a free-standing (001) film of 6 cation layers cut from monoclinic (P21/c) ZrO2, 2×1 cell, bare, doped with 1 Hf for Zr per 54 Å² cell, dopants in the middle layers by r2SCAN on r2SCAN+rVV10 geometries (remark: not checked against measurements) -> solution energy (taking up monoclinic HfO2 and giving off monoclinic ZrO2) 0.018 eV per Hf, magnitude of the change in the vacuum-level step ΔE$_{vac}$ due to doping 0.01 eV